crystal, space group, case, functional, remark, result
AgCo2Se4, C2/m, -, r2SCAN+rVV10, -, V/N 17.5 Å^3/atom
Li3IrPd4Zn4In4, Fm-3m, (100) surface, r2SCAN+rVV10, -, surface energy 1.29 J/m²
Ti2Si3Se, Cmcm, -, r2SCAN meta-GGA, -, mass density 4.70 g/cm3; formation energy with respect to competing phases 4 meV per atom; crystal binding energy relative to isolated atoms 5.06 eV atom⁻¹; electronic DOS g(E_F) 0.20 per eV per atom
MgZnMnO4, P4122, -, r2SCAN+U, -, site magnetic moment (max.) 2.61 μB; magnetization 0.00 T; energetic preference for ferromagnetism over the lowest-lying alternative ordering -2 meV per magnetic atom
Li2Mg2O3, R-3m, -, r2SCAN meta-GGA, -, high-frequency dielectric constant ε_∞ (r2SCAN) 2.92
Ag2CuTaTe4, P-42m, hydrogen interstitial defect (H_{i}), "r2SCAN, against HSE06's band edges", -, donor ionization energy ΔE_D from the conduction band edge 1.32 eV; acceptor transition level relative to the valence band maximum 0.85 eV; ionisation energy of the defect's deepest level with respect to the closer band edge 0.85 eV; H⁺ interstitial formation energy at the valence band edge 1.41 eV
Sr5Ca2Mg4O5N4, R3m, -, r2SCAN meta-GGA, -, mass density 4.14 g/cm3; formation energy with respect to competing phases 13 meV per atom; crystal binding energy relative to isolated atoms 4.63 eV atom⁻¹
Fe4BSb2, I4/mcm, -, r2SCAN meta-GGA, the magnetic order is undecided, net magnetic moment μ 1.39 Bohr magnetons per atom
BiOCl (bismuthyl chloride), R-3m, -, r2SCAN+rVV10, -, shear modulus of elasticity 16 GPa; Young's modulus (Y) 41 GPa
ThZr2Ge2N, Pmmn, -, r2SCAN meta-GGA, -, V/N 18.2 Å^3/atom
Ti6Al2O, Fm-3m, -, r2SCAN meta-GGA, -, V/N 15.0 Å^3/atom
K4P2O6·4H2O, Cc, -, r2SCAN meta-GGA, -, shear modulus of elasticity 13 GPa; Young's modulus (Y) 36 GPa